compound; case; functional; remark; E_vac − EF [eV]
magnesium germanide MgGe₁₂; two-dimensional crystal; LDA; -; 4.7
CrAsS₄; two-dimensional crystal; HSE06; -; 6.2
GeGa2Se4; sheet; LDA; doubtful; 5.4
MoReS4; sheet, +3% biaxial strain in its plane; LDA; -; 4.6
TiSnTeS₃; two-dimensional crystal; TASK; doubtful; 5.7
TiSSe; two-dimensional crystal, +2% uniaxial strain in its plane, at right angles to a shortest lattice vector; PBEsol; -; 5.4
GeSeTe; sheet, +1% biaxial strain in its plane; HSE12s; -; 5.6
zinc indium selenide (ZnIn₂Se₄); two-dimensional crystal; HSE06+D3(BJ); doubtful; 6.7
Mo₃S₄Se₂; two-dimensional crystal; r2SCAN; -; 5.4
molybdenum ditelluride (MoTe₂); two-dimensional crystal, +3.2% biaxial strain in its plane; LDA; doubtful; 5.0
tantalum disulfide (TaS₂); two-dimensional crystal, +2.4% uniaxial strain in its plane, at right angles to a shortest lattice vector, other dimensions held; WC; -; 6.1
ZrSnSSe3; sheet; PBEsol; doubtful; 5.9
Au3Ga3Se4Te2; sheet, on the lattice of In3Ga3Se4Te2; LDA; doubtful; 5.6
Sn₄Se₃Te₅; two-dimensional crystal; r2SCAN; doubtful; 5.6
TaMoS₂Se₂; two-dimensional crystal, +1% uniaxial strain along a shortest lattice vector; LDA; doubtful; 6.1
magnesium silicide MgSi₁₂; two-dimensional crystal; PBEsol; -; 4.7
WReSeS₃; two-dimensional crystal, +2% uniaxial strain along a shortest lattice vector; TASK; doubtful; 3.9
Ge₂S₃Te; two-dimensional crystal, +1.6% biaxial strain in its plane; r2SCAN+rVV10; -; 5.5
tungsten molybdenum rhenium sulfide WMo₂ReS₈; two-dimensional crystal, +1% uniaxial strain along a shortest lattice vector; PBEsol; -; 4.0
NaC12; sheet; r2SCAN; doubtful; 3.2
W₃NbS₇Se; two-dimensional crystal; PBEsol; doubtful; 5.6
molybdenum rhenium selenide MoReSe₄; two-dimensional crystal; WC; -; 4.3